First-principles data

Q: What does HSE give for a neutral Al-on-Ti antisite in TiPt2Al [P4/mmm, no. 123] (under -1% of biaxial strain in the (001) plane, 48-atom cell, from the pure elements) (remark: doubtful: it includes the strain energy of another functional's geometry)?
A: The ΔEf is 0.36 eV.

Task: estimate the HSE result for Au substituting for Pt (next to 4 Al, 4 Ni and 4 Pt) in Pt4Ni3Al2 [C2/m] (1 in 16).
Answer: substitution energy E_sub 0.87 eV

Q: What does r²SCAN give for a Hg-for-Al substitution in AlPS3Se [P1, no. 1] (1 in 6)?
A: The lattice constant a is 5.646 Å, the length of lattice vector b is 5.755 Å, the unit cell dimension c is 5.950 Å, the average distance from the dopant site to its 4 nearest neighbors is 2.563 Å and the relative change in volume per atom is 1.181 %.

Q: What does WC give for Ti3IrRh2 [P4/mmm, no. 123]?
A: The D(E) averaged from about 0.4 eV below to about 0.4 eV above EF is 1.053 states/eV per atom.